Computed values

With PBEsol ΔSCF on r2SCAN geometries, we obtain for the La-Ti pair (LaZr–TiZr) in monoclinic zirconium dioxide in P2_1/c, #14 (charge -1, atom: O with 3 Zr at 2.04 to 2.13 Å, 2.8 Å from the defect) (remark: such values missed their lab check) a core-level O 1s binding-energy shift (relative to the same site in the perfect crystal) of -0.79 eV and a core-level O 1s binding-energy shift (relative to the mean over O's sites in the perfect crystal) of -0.57 eV. Calculations on an O atom (bonded to 1 In and 3 Zn at 1.95 to 2.11 Å) in amorphous indium-zinc oxide (1:3 In:Zn) (melt-quench model no. 7, without defects) with r2SCAN (remark: such values missed their lab check; a learned potential made the glass) yield a quadrupole coupling C_Q of ¹⁷O of -1.77 MHz and a field-gradient asymmetry η of 0.70. With ωB97M-V/SMD//B3LYP-D4, we obtain for the aqueous cleavage of the Sn-O bond of Sn(OH)3-OIn(OH)2(H2O) (a cluster model of an oxide of In, Ga, Zn or Sn, such as IGZO or ITO) by F⁻ (1 M etchant, 3 more waters treated explicitly, bond from the metal to the incoming group forms first) (remark: this method missed its lab check; the metal has fewer neighbors than in many solids, so may react far more easily than its film; the metal may hold too few waters; ωB97M-V's barriers on metals are below measured ones; forms with a further bridge, which can be much lower, were left out) a gas-phase electronic part of the Gibbs energy barrier at 25 °C of -6.5 kJ/mol, a continuum solvation part of the Gibbs energy barrier at 25 °C of 51.3 kJ/mol, a zero-point part of the Gibbs energy barrier at 25 °C of 5.9 kJ/mol, a thermal enthalpy part of the Gibbs energy barrier at 25 °C of -5.9 kJ/mol and an entropic (-TΔS) part of the Gibbs energy barrier at 25 °C of 12.2 kJ/mol. Calculations on a regular Si-Si bond with added F near the interface of Si4O5N2 on Si(001) (distance from interface 2 into the amorphous Si4O5N2: 0.1 Å) with r2SCAN (remark: one site in one model; a lower state of another sort isn't counted; the defect moves or rebonds away from this site; includes a wider rearrangement of the stack; its depth differs with its charge; not checked against measurements) yield a binding energy (positive if bound) relative to interstitial F 5.3 Å into the Si (Fermi level at the CBM of Si) of 1.46 eV.